Calculated properties

Within HSE06, Nb4RuRhAl6 (space group P-3m1) is found to have a shear modulus (Hill average) of 102.8 GPa, a Young's modulus (Hill average) of 259.2 GPa, a highest zone-centre vibration of the computed cell of 522.1 cm⁻¹, an energy of mixing from Nb2RhAl3 and Nb2RuAl3 in the P63/mmc structure of -4.384 meV/atom, a Poisson's ratio (Hill average) of 0.260 and a longitudinal speed of sound in a polycrystal of 6.893 km/s.